{"formula": "trigonal InCaCsBr6 (11-20)", "sg": "P312", "case": "slab thickness = 14.4 Å", "xc": "HSE06", "surface energy [J/m²]": 0.12}
{"formula": "Ru4PdSi5", "sg": "P4/mmm", "case": "(110) surface, 8.2 Å film", "xc": "PBEsol", "surface energy [J/m²]": 1.59}
{"formula": "hexagonal Ga5IrSc3 (10-10)", "sg": "P-62m", "case": "slab thickness = 22.8 Å", "xc": "optB88-vdW", "remark": "doubtful: it includes the strain energy of another functional's geometry", "surface energy [J/m²]": 1.58}
{"formula": "rhombohedral ZnHf2N (11-20)", "sg": "R-3m", "case": "slab thickness = 9.6 Å", "xc": "MACE-MPA-0 (machine-learned potential)", "surface energy [J/m²]": 1.75}
{"formula": "rhombohedral ZnGdPO (11-20)", "sg": "R-3m", "case": "slab thickness = 3.9 Å", "xc": "r2SCAN", "surface energy [J/m²]": 0.98}
{"formula": "tetragonal MgCa2Ba (110)", "sg": "P4mm", "case": "slab thickness = 5.8 Å", "xc": "r²SCAN+SOC", "remark": "doubtful: it includes the strain energy of another functional's geometry", "surface energy [J/m²]": 0.44}
{"formula": "hexagonal Sn3Cu2 (0001)", "sg": "P63/mmc", "case": "slab thickness = 18.8 Å", "xc": "LDA", "remark": "doubtful: it includes the strain energy of another functional's geometry", "surface energy [J/m²]": 0.82}
{"formula": "RbMgAgTe2", "sg": "I-4m2", "case": "(100) surface, 11.2 Å film", "xc": "PBEsol", "surface energy [J/m²]": 0.46}
{"formula": "monoclinic AlGa3Ca2 (010)", "sg": "Cm", "case": "slab thickness = 6.7 Å", "xc": "r2SCAN", "surface energy [J/m²]": 0.95}
{"formula": "scheelite LuPO4 (001)", "case": "slab thickness = 5.5 Å", "xc": "WC", "remark": "doubtful: it includes the strain energy of another functional's geometry", "surface energy [J/m²]": 0.91}
{"formula": "tetragonal WTaSi4 (110)", "sg": "P4/mmm", "case": "slab thickness = 6.8 Å", "xc": "HSE06", "remark": "doubtful: it includes the strain energy of another functional's geometry", "surface energy [J/m²]": 2.56}
{"formula": "monoclinic NbGaO4 (010)", "sg": "P2/c", "case": "slab thickness = 5.6 Å", "xc": "WC", "remark": "doubtful: it includes the strain energy of another functional's geometry", "surface energy [J/m²]": 0.74}